DFT results

[HSE06 hybrid DFT] MoY2O2 (space group #139): total magnetic moment per atom = 0.80 Bohr magnetons per atom
[DFT (PBEsol)] AlCoGe (space group #129): electronic DOS in a window of about ±0.4 eV centered on the Fermi energy = 0.483 states/eV per atom, spin polarization near EF = 10.74 %, largest atomic spin magnetic moment = 0.393 μB